Simulation summary

Crystal	Functional	Remark	Reaction energy to form it from the gases CH4, H2O and H2 [eV]
CCHCH(O)CHCCC adsorbed on the Ru(10-11) surface	RPBE//rev-vdW-DF2	the same calculation in rev-vdW-DF2 missed its lab check	9.84